Calculated properties

## SrAg6F8 in R-3, chlorine on the fluorine site (ClF) (7-fold site), 1 out of 24
evGW0@r2SCAN results
calculated largest Eg near the Fermi energy: 2.923 eV
calculated gap between the highest occupied and lowest unoccupied levels: 2.923 eV

## Pt2AgSe4 in P2/m
DFT (r2SCAN) results
calculated largest Eg near the Fermi energy: 0.349 eV
calculated gap between the highest occupied and lowest unoccupied levels: 0.349 eV

## chalcopyrite silver gallium sulfide in I-42d
mBEEF results
calculated largest Eg near the Fermi energy: 1.690 eV
calculated gap between the highest occupied and lowest unoccupied levels: 1.690 eV
measured: band gap = 2.62 eV (298 K)

## ordered Sn0.125Ge0.75Si0.125 in I-4
r2SCAN0 results
calculated largest Eg near the Fermi energy: 1.505 eV
calculated gap between the highest occupied and lowest unoccupied levels: 1.505 eV

## SnGe2STe2 in Pm, indium on the tin site (InSn) (next to 3 S and 3 Te), 1 out of 4
hybrid DFT (HSE06) results
calculated largest Eg near the Fermi energy: 0.881 eV
calculated gap between the highest occupied and lowest unoccupied levels: 0.000 eV

## SrMgS2O8 in R-3, nitrogen on the oxygen site (NO) (3-fold site), 1 out of 24
hybrid DFT (HSE06) results
calculated largest Eg near the Fermi energy: 4.072 eV
calculated gap between the highest occupied and lowest unoccupied levels: 3.038 eV
total spin magnetic moment of the cell: 1 μB
maximum local spin moment: 0.546 μB

## ordered Sr0.25Ca0.75SnO3 in Pm, neutral oxygen vacancy (VO) (site 8 of 8), simulation box of 40 atoms
DFT (r2SCAN) results
calculated largest Eg near the Fermi energy: 1.649 eV
calculated gap between the highest occupied and lowest unoccupied levels: 1.649 eV

## Nb4Co5Sb5 in I-4, neutral cobalt vacancy (VCo) (7-fold site), simulation box of 28 atoms
DFT (PBEsol) results
calculated largest Eg near the Fermi energy: 0.674 eV
calculated gap between the highest occupied and lowest unoccupied levels: 0.000 eV